Computed values

Within r²SCAN, NbWMo (P3m1) (at 2 GPa) is found to have a cell volume per atom of 16 Å^3/atom.
Within GFN1-xTB (tight binding), W4GaSe8 (F-43m, #216) is found to have a cell volume per atom of 20 Å^3/atom.